ZnCd5O6 [C2/m], n-type carriers by r2SCAN with spin–orbit coupling (remark: The undoped crystal's own electrons and holes change the coefficient by 10 μV/K or more up to 10¹⁸ per cm³ at 300 K, up to 10¹⁹ at 600 K and up to 10¹⁹ at 900 K, and the second set's often at heavier doping and lower temperature too. Those values hang on the gap, and on giving electrons and holes the same relaxation time. r2SCAN usually makes a gap too narrow. HSE06 gives these bands a gap of 1.02 eV) → maximum S²σ/τ at 300 K 1.6 ×10¹⁰ W/(m K² s), maximum S²σ/τ at 600 K 3.9 ×10¹⁰ W/(m K² s), maximum S²σ/τ at 900 K 6.6 ×10¹⁰ W/(m K² s)
Ba6OSe3S2 [C2/m], holes by r2SCAN with spin–orbit coupling → max. power factor/τ (Seebeck magnitude ≥ 100 μV/K, T = 300 K) 12 ×10¹⁰ W/(m K² s)
Al2Zn5S8 [I-4m2], n-type carriers by HSE06 with spin–orbit coupling → max. power factor/τ (Seebeck magnitude ≥ 100 μV/K, T = 300 K) 2.0 ×10¹⁰ W/(m K² s), max. power factor/τ (Seebeck magnitude ≥ 100 μV/K, T = 600 K) 5.8 ×10¹⁰ W/(m K² s)
Pd2CaSr7O12 [R32], hole carriers by r2SCAN with spin–orbit coupling → max. power factor/τ (Seebeck magnitude ≥ 100 μV/K, T = 300 K) 6.7 ×10¹⁰ W/(m K² s)